Simulation summary

1. HCOOH on Pt(111): rev-vdW-DF2 ΔZPE_ads 0 eV, net Bader charge of the adsorbate 0.06 e, Δφ on adsorption at 1.29 nm² per adsorbate -0.60 eV, ω_max of the adsorbate (harmonic) 2997 cm⁻¹
2. CH3CCH adsorbate on the Si/Ti-terminated Ti5Si3(0001) facet: rev-vdW-DF2 (remark: the program warned about an electronic state) ΔZPE_ads 0.06 eV, net Bader charge of the adsorbate -1.66 e, Δφ on adsorption at 1.44 nm² per adsorbate -0.33 eV, ω_max of the adsorbate (harmonic) 2999 cm⁻¹